| Formula | Symmetry | System | Functional | Remark | Substitution energy [eV] |
|---|---|---|---|---|---|
| HfCl₂Br₂ | P2/c, No. 13 | bismuth replacing hafnium (BiHf), 1-in-6 replacement | r2SCAN+D3(BJ) | - | 5.90 |
| In₂Ga₄As₃Sb₃ | P31m, No. 157 | sulfur replacing arsenic (SAs), 1-in-9 replacement | r2SCAN | doubtful | 0.11 |
| BaCa₂Mg₂In₂ | R3̄m, No. 166 | tin replacing indium (SnIn), 1-in-8 replacement | HSE06 | doubtful: it includes the strain energy of another functional's geometry | -0.70 |
| PuBi | Fm3̄m, No. 225 | yttrium replacing plutonium (YPu), 1-in-16 replacement | LDA | doubtful: it includes the strain energy of another functional's geometry | -1.36 |
| Ti₂InN MAX phase | - | boron replacing nitrogen (BN), 1-in-8 replacement | N12 | - | 1.76 |
| YRh₃B₂ | P6/mmm, No. 191 | sulfur replacing boron (SB), 1-in-12 replacement | PET-OMat-S (machine-learned potential) | - | 0.49 |
| LaRh₆Ge₃As | P6̄m2, No. 187 | zinc replacing germanium (ZnGe), 1-in-9 replacement | r2SCAN+SOC | doubtful: it includes the strain energy of another functional's geometry | 0.91 |
| InGa₃Al₂N₆ | P3m1, No. 156 | mercury replacing gallium (HgGa) (site 1 of 3), 1-in-12 replacement | r2SCAN | - | 5.23 |
| MgZrGa6 | P4/mmm | Hg substituting for Ga (site 2 of 2), 1 in 24 | WC | doubtful: it includes the strain energy of another functional's geometry | -0.16 |
| CaPt2AuO6 | C2/m | B substituting for O (3-fold site), 1 in 18 | HSE06 | doubtful: it includes the strain energy of another functional's geometry | 0.64 |
| In₂GeSTe₂ | I4mm, No. 107 | arsenic replacing sulfur (AsS), 1-in-5 replacement | SevenNet-l3i5 (machine-learned potential) | - | 0.51 |
| Hf₂Zr₇ | P6̄2m, No. 189 | tantalum replacing zirconium (TaZr) (11-fold site), 1-in-21 replacement | HSE06 | doubtful: it includes the strain energy of another functional's geometry | 0.59 |
| La2Pd6B | R-3m | P substituting for B, 1 in 4 | PET-OMat-S (machine-learned potential) | - | -1.12 |
| HfWRuC | P6̄m2, No. 187 | rhenium replacing tungsten (ReW), 1-in-8 replacement | HSE06 | - | 0.42 |
| Hf2S | P63/mmc | Co substituting for Hf, 1 in 16 | PBEsol | - | 1.98 |
| V3Ni | Pm-3n | Ti substituting for V, 1 in 24 | r2SCAN | - | -0.10 |
| Cs₂PdBi₂ | C2/c, No. 15 | potassium replacing cesium (KCs) (18-fold site), 1-in-12 replacement | rev-vdW-DF2 | doubtful: it includes the strain energy of another functional's geometry | 0.32 |
| La₂Pt₆PdB | R3̄m, No. 166 | barium replacing lanthanum (BaLa), 1-in-8 replacement | PET-OMat-S (machine-learned potential) | - | 1.48 |
| Al₃GaSb₃As | R3m, No. 160 | tin replacing gallium (SnGa), 1-in-4 replacement | PET-MAD-S 1.6+D3(BJ) (machine-learned potential) | - | 0.57 |
| BaIrGe | P2₁3, No. 198 | cesium replacing barium (CsBa), 1-in-8 replacement | optPBE-vdW | - | 1.94 |
| MAX-phase Ti₂AlN | - | arsenic replacing aluminum (AsAl), 1-in-8 replacement | r2SCAN | - | -0.10 |
| Cu₄In | C2/c, No. 15 | magnesium replacing indium (MgIn), 1-in-6 replacement | PBEsol | - | -0.17 |
| CsZnAs | C2/m, No. 12 | tin replacing arsenic (SnAs), 1-in-12 replacement | AM05 | doubtful: it includes the strain energy of another functional's geometry | 1.51 |
| Ti3Pt | Pm-3n | Ca substituting for Pt, 1 in 8 | SOGGA | - | 5.76 |